Y₂Fe₁₄Co₃ in R3̄m, no. 166 | r²SCAN | formation energy: -0.06 eV per atom
Bi2GeTeO8 in P-1 | r²SCAN | volume: 12.3 Å³ per atom
LiAg₃I₄ in P4̄3m, no. 215 | r2SCAN+rVV10 | magnetic moment: 0.00 μB per atom
Li₄₇N₁₁Te₇ in Cm, no. 8 | r²SCAN | density: 2.76 g/cm³ | energy above competing phases: 26 meV/atom